First-principles data

Compound  Space group  Case  Functional  Remark  Result
MgCd5Se4Te2  P31m, no. 157  -  DFT (PBEsol)  -  lowest optical phonon at the zone centre (negative if imaginary) 32.03 cm⁻¹
AgAuAl2Se4  I-4  -  PET-OMat-S (machine-learned potential)  without LO-TO splitting  highest zone-center phonon frequency 337 cm-1
Ta5Au  Cmmm, no. 65  -  r²SCAN+SOC  -  computed band gap 0.0 eV
ordered Mg0.25Zn0.75O  R3m, no. 160  -  PET-MAD-S 1.6 (machine-learned potential)  -  volume 12 Å³/atom
Ca2VAsO7  Cm, no. 8  -  DFT (r2SCAN)  -  volume 15 Å³/atom
TaIrSi  F-43m, no. 216  -  DFT (r2SCAN)  -  lowest optical phonon at the zone centre (negative if imaginary) 200.9 cm⁻¹; mean lattice thermal conductivity at 300 K 49.96 W/(m K); mean lattice thermal conductivity at 300 K with a single isotope of each element 50.46 W/(m K)
ZrTiPd  P4/nmm, no. 129  +1.6% (001) biaxial strain, out-of-plane dimension fixed  hybrid DFT (HSE06)  -  computed band gap 0.0 eV
RbVOBr2Cl2  C2, no. 5  -  SOGGA  -  bulk modulus 7 GPa
ZnWSe4  C2/c, no. 15  -  rVV10  -  lowest optical phonon at the zone centre (negative if imaginary) 22.43 cm⁻¹
AgHg2GaTe4  I-42m, no. 121  -  DFT-LDA  -  elastic constant C44 23.47 GPa; Poisson's ratio (Hill average) 0.349; longitudinal speed of sound in a polycrystal 3.173 km/s; transverse speed of sound in a polycrystal 1.527 km/s; elastic Debye temperature 161.7 K
Ca2RhCuN  P4/mmm, no. 123  -  SG4  -  density of states within about 0.2 eV of the Fermi level 0.412 states/eV per atom
Mg2Zn3STe4  R3m, no. 160  -  PET-OMAD-S+D3(BJ) (machine-learned potential)  -  bulk modulus 49 GPa
Ni2In2SnSb  P-4m2, no. 115  -  DFT (PBEsol)  -  density 8.286 g/cm³; mean distance to the nearest neighbour 2.661 Å; lattice constant a 4.372 Å; lattice constant c 6.160 Å; mean distance from the Ni site to its 8 nearest neighbours 2.674 Å
CuAlSn2O6  R3, no. 146  under an applied pressure of 16 GPa  DFT (r2SCAN)  -  change in volume -7.365 %
Mg2ZnCd3Se3Te3  Cm  -  DFT (PBEsol)  -  formation energy -0.6 eV/atom
Sc4Au3  R-3m, no. 166  -  SevenNet-l3i5 (machine-learned potential)  -  bulk modulus 83 GPa